Computed values

Calculations on CdMoF6 (space group No. 148) (with the lattice vectors of ZnMoF6) with DFT-PBEsol yield a DOS within ~0.2 eV of EF of 0.887 states/eV per atom, a spin polarization around the Fermi energy of 100 % and a maximum spin magnetic moment on a single atom of 1.646 μ_B.
With hybrid DFT (HSE06), we obtain for Ti3Nb3Ir2 (space group No. 25) a DOS within ~0.2 eV of EF of 0.599 states/eV per atom, a Hill shear modulus of 76.76 GPa, a polycrystalline Young's modulus (Hill) of 205.7 GPa, an isotropic Poisson ratio (VRH) of 0.340, a longitudinal sound speed in the polycrystalline material of 5.529 km s⁻¹ and a transverse acoustic velocity vT in polycrystalline form of 2.721 km s⁻¹.
With WC, we obtain for LaB4C4 (space group P-6m2) a DOS within ~0.2 eV of EF of 0.407 states/eV per atom.
With BEEF-vdW, we obtain for orthorhombic PdGe ((001) plane strained biaxially by -1.2%) a DOS within ~0.2 eV of EF of 0.298 states/eV per atom, a strain energy per atom of 2.381 meV per atom and an average in-plane stress (tensile positive) of -1.627 GPa.
With DFT (r2SCAN), we obtain for MgLa2NiIn (space group No. 123) ([110]–[001] shear strain: +3%) a DOS within ~0.2 eV of EF of 0.776 states/eV per atom, a strain energy per atom of 1.864 meV per atom and a shearing stress of 0.701 GPa.
With DFT-PBEsol, we obtain for HfWNbC3 (space group No. 156) (with the lattice vectors of TiWNbC3) a DOS within ~0.2 eV of EF of 0.320 states/eV per atom.
With HISS, we obtain for Ti5Mo4Ir (space group No. 123) a DOS within ~0.2 eV of EF of 1.041 states/eV per atom.
With DFT (r2SCAN), we obtain for HfZr4MoSi4 (space group No. 83) a DOS within ~0.2 eV of EF of 0.461 states/eV per atom.
With DFT (r2SCAN), we obtain for TaW7 (space group No. 123) ((100) plane strained biaxially by -1%) a DOS within ~0.2 eV of EF of 0.323 states/eV per atom, a strain energy per atom of 5.651 meV per atom and an average in-plane stress (tensile positive) of -5.637 GPa.
Calculations on Ba2NiAl (space group No. 160) (with the lattice vectors of Ba2IrAl) with DFT-PBEsol yield a DOS within ~0.2 eV of EF of 1.070 states/eV per atom, a mean Fermi velocity ⟨vF⟩ of 2.941 10⁵ m/s, a c11 of 22.50 GPa, a c12 of 26.28 GPa, a c13 of 6.51 GPa and a c33 of 17.46 GPa.
Calculations on CaNiN (space group No. 123) with hybrid DFT (HSE06) yield a DOS within ~0.2 eV of EF of 0.327 states/eV per atom and a mean Fermi velocity ⟨vF⟩ of 7.272 10⁵ m/s.
Calculations on Mg2AlSi2 (space group No. 71) (uniaxially strained by +1.6% along [010]) with DFT-PBEsol yield a DOS within ~0.2 eV of EF of 0.374 states/eV per atom, a strain energy per atom of 1.835 meV per atom and a uniaxial stress σ (positive in tension) of 1.860 GPa.